- SnAu3Sb (space group P2/m, monoclinic): DFT-PBEsol mean Sn-site bond distance (CN = 11) 3.180 angstrom